Simulation summary

* Fe2Co2N (P4/mmm): MACE-MPA-0 (machine-learned potential) atomic volume 10.5 Å³ per atom
* strontium titanium trioxide (P4mm), (001)-plane biaxial strain: +1.6%: MACE-MPA-0 (machine-learned potential) (remark: doubtful: the cell's symmetry or starting geometry may have kept it from a lower structure) frequency of the lowest Γ-point optical mode (negative values denote imaginary frequencies) -188.5 cm⁻¹